{"compound": "V2B3", "space_group": "Cmcm, #63", "system": "r²SCAN geometry, c < a < b setting", "method": "HSE06 + Boltzmann transport with a constant mean free path", "remark": "not checked against measurements", "three-axis average of the transverse orbital MR at a field-mean free path product of 100 T nm [%]": 2.0, "three-axis average of the transverse orbital MR at a field-mean free path product of 1000 T nm [%]": 47, "longitudinal orbital magnetoresistance Δρ/ρ at Bℓ = 100 T nm, averaged over three axes [%]": 1.2, "longitudinal orbital magnetoresistance Δρ/ρ at Bℓ = 1000 T nm, averaged over three axes [%]": 19}
{"compound": "reaction Al(C2H5)(EtCp)* → Al(EtCp)* + C2H5* on Al/Ir-terminated IrAl(110)", "method": "RPBE//rev-vdW-DF2", "remark": "a much lower path may exist; no saddle was found on the path", "proposed-path barrier height above the adsorbed initial state [eV]": 0.83}
{"compound": "the gas-phase reaction Rh2Cl6 → 2 RhCl3", "method": "r²SCAN-D4//PBE0-D3(BJ)", "remark": "not checked against measurements; a ground state's spin is unsure", "enthalpy change of dissociation at 298 K [kJ mol⁻¹]": 176.7}
{"compound": "polar o-ZrO2 with 3.12% of the cations replaced by Ba and 1.56% of the O sites left vacant as compensation", "system": "(001) film, -1% biaxial strain, Zr31BaO63 SQS cell, homogeneous polarization switching via the tetragonal phase", "method": "HSE06 on r²SCAN+rVV10 geometries", "remark": "not checked against measurements; the reversed state isn't stable", "barrier to reach the tetragonal phase [meV per formula unit]": 38.0}